First-principles data

| formula | system | functional | remark | E$_a$ (relative to the adsorbed state) [eV] | ΔE‡ measured from the infinitely separated reactants [eV] | reverse activation energy from the adsorbed products [eV] | overall energy barrier including desorption (largest rise from any state to a later one) [eV] |
|---|---|---|---|---|---|---|---|
| H-terminated Ge(110) | reaction SiH2Cl2(g) + H* → SiH2Cl* + HCl(g) (exchange with a surface group; the two bonds swap partners) at a surface Ge atom, periodic surface cell, 1.36 nm² | HSE06-D3(BJ)//r2SCAN+rVV10 | not checked against measurements | 2.12 | 1.75 | 1.57 | 2.12 |